Computed values

crystal & space group & theory & first-stage gravimetric F2 release capacity [%] \\
\hline
orthorhombic MnAlF7 & #59 & r2SCAN+U & 8.8 \\